DFT results

trigonal Hf<sub>3</sub>SnSSe<sub>7</sub> [No. 156], neutral Se-site vacancy (V<sub>Se</sub>) (site 3 of 7), 36-atom host supercell
functional: r²SCAN+rVV10
remark: doubtful: the moment doesn't fit the electron count, so bands are partly filled on this k-mesh
net spin magnetic moment per cell: 1.811 μB
highest spin magnetic moment among all atomic sites: 0.264 μB

trigonal Na<sub>3</sub>Ag<sub>3</sub>Mn<sub>3</sub>Te<sub>5</sub>S [No. 157], pair in the middle configuration
functional: DFT-PBEsol
remark: not the ground state
net spin magnetic moment per cell: 30 μB
highest spin magnetic moment among all atomic sites: 4.239 μB
energy of the pair relative to the two isolated defects: -0.069 eV

monoclinic ordered Mg<sub>0.5</sub>Zn<sub>0.5</sub>SnO<sub>2</sub> [No. 6], N dopant on an O site (N<sub>O</sub>) (site 1 of 4), sublattice concentration 1/16
functional: TASK
net spin magnetic moment per cell: 0.997 μB
highest spin magnetic moment among all atomic sites: 0.259 μB

Cs2AgCuBr6 [I4/mmm], Ba substituting for Cs, 25% Ba
functional: TPSS
remark: doubtful: the moment doesn't fit the electron count, so bands are partly filled on this k-mesh
net spin magnetic moment per cell: 1.556 μB
highest spin magnetic moment among all atomic sites: 0.271 μB